Computed values

LaNi3 in R-3m by r2SCAN meta-GGA -> La 5d PDOS per atom integrated over occupied states 2.6, mean energy of the filled lanthanum 5d states measured from the Fermi level -2.84 eV, La 4f PDOS per atom integrated over occupied states 0.3, mean energy of the filled lanthanum 4f states measured from the Fermi level -1.88 eV, Ni 3d PDOS per atom integrated over occupied states 8.9, mean energy of the filled nickel 3d states measured from the Fermi level -1.85 eV
NiS3O9 in Cc by r²SCAN+U -> Ni 3d PDOS per atom integrated over occupied states 8.2, centre of gravity of the occupied Ni 3d states with respect to the top of the valence band -2.70 eV, S 3p PDOS per atom integrated over occupied states 1.6, centre of gravity of the occupied S 3p states with respect to the top of the valence band -6.00 eV, O 2p PDOS per atom integrated over occupied states 4.8, centre of gravity of the occupied O 2p states with respect to the top of the valence band -3.33 eV
Mn2FeRuN4 in P1 by r2SCAN meta-GGA -> N 2p PDOS per atom integrated over occupied states 4.2, mean energy of the filled nitrogen 2p states measured from the Fermi level -5.45 eV
Sr2CaPd2Pt7 in R-3m by r2SCAN meta-GGA -> Pd 4d PDOS per atom integrated over occupied states 9.4, mean energy of the filled palladium 4d states measured from the Fermi level -2.60 eV, Pt 5d PDOS per atom integrated over occupied states 9.1, mean energy of the filled platinum 5d states measured from the Fermi level -3.19 eV